Computed values

DFT (r2SCAN) gives TlCuCdSe2 (space group I-4m2) a magnetic moment of 0.00 μB/atom. DFT (r2SCAN) predicts that neodymium aluminate perovskite (space group No. 167) (remark: 4f moments left out) has a magnetic moment of 0.00 μB/atom. rev-vdW-DF2 gives BrHf (space group No. 166) a magnetic moment of 0.00 μB/atom. DFT (r2SCAN) predicts that AsCaSn (space group No. 62) has a magnetic moment of 0.00 μB/atom. r2SCAN+rVV10 predicts that Ca2GaN (space group Cmcm) has a magnetic moment of 0.00 μB/atom. DFT (r2SCAN) gives N2SrTa (space group No. 194) (remark: the magnetic order is undecided) a magnetic moment of 0.14 μB/atom. DFT (r2SCAN) gives BaGe2LuZn2 (space group No. 164) a magnetic moment of 0.00 μB/atom. r2SCAN+rVV10 gives rubidium arsenide (space group No. 194) a magnetic moment of 0.00 μB/atom. DFT (r2SCAN) gives potassium dimolybdate (space group No. 14) a magnetic moment of 0.00 μB/atom. hybrid DFT (HSE06) predicts that ordered In0.2Ga0.8As0.2P0.8 (space group No. 44) has a magnetic moment of 0.00 μB/atom. DFT (r2SCAN) gives ScCN2H(CN2) (space group Cm) a magnetic moment of 0.00 μB/atom. DFT (r2SCAN) predicts that BaCu2Zn3 (space group P6/mmm) has a magnetic moment of 0.00 μB/atom.